Computed values

formula	space group	theory	remark	result	experimental value
V₉Ni₄O₂₇	#2	r2SCAN+U	the magnetic order is undecided	maximum local magnetic moment 1.68 μB; volume magnetization μ_0M 0.18 T; lowest energy among non-FM spin configurations, referenced to FM 0.0 meV per magnetic atom	-
Ir₂LiO₄ spinel	-	r²SCAN	-	maximum local magnetic moment 0.26 μB; volume magnetization μ_0M 0.14 T; magnitude of the spin polarisation P at the Fermi energy 91 %; lowest energy among non-FM spin configurations, referenced to FM 12 meV per magnetic atom	-
CuB24N24	P-31m	r2SCAN+D4	the magnetic order is undecided	maximum local magnetic moment 0.08 μB; volume magnetization μ_0M 0.03 T	-
Cr2WO6	P-31m	r²SCAN	-	maximum local magnetic moment 2.29 μB; volume magnetization μ_0M 0.00 T; lowest energy among non-FM spin configurations, referenced to FM -113 meV per magnetic atom	Cr2WO6 (P42/mnm): ordered moment = 2.14 μB (for Cr, 4.2 K)